## Ru4Rh (I4/m)
vdW-DF-cx results
density of states within about 0.2 eV of the Fermi level: 1.008 states/eV per atom